Computed values

Calculations on Ir(i) in c-Si (charge 0, spin 1/2, about Cs symmetry, nucleus: Ir with 6 Si at 2.33 to 2.44 Å, part of the defect, 2.33 Å from the atom with the most spin) with PBEsol on HSE06 geometries yield a Voronoi spin population of the atom of 0.088 electrons. With r²SCAN on HSE06 geometries, we obtain for interstitial O next to interstitial O in alpha-quartz SiO2 [P3221] (charge 0, spin 1, about C1 symmetry, nucleus: Si with 4 O at 1.60 to 1.62 Å, 2.82 Å from the atom with the most spin) a Voronoi spin population of the atom of 0.000 electrons. With r²SCAN on HSE06 geometries, we obtain for Ta(i) in monoclinic HfO2 (charge -2, spin 1/2, about C1 symmetry, nucleus: O with 4 Hf at 2.15 to 2.27 Å and 1 Ta at 2.22 Å, 2.22 Å from the atom with the most spin) (remark: this charge is never the stable one) a Voronoi spin population of the atom of 0.035 electrons. Calculations on V(Si) in zircon-type HfSiO4 (charge -3, spin 1/2, about Cs symmetry, nucleus: Si with 4 O at 1.62 to 1.63 Å, 3.73 Å from the atom with the most spin) with r²SCAN on HSE06 geometries (remark: this charge is never the stable one) yield a Voronoi spin population of the atom of 0.010 electrons.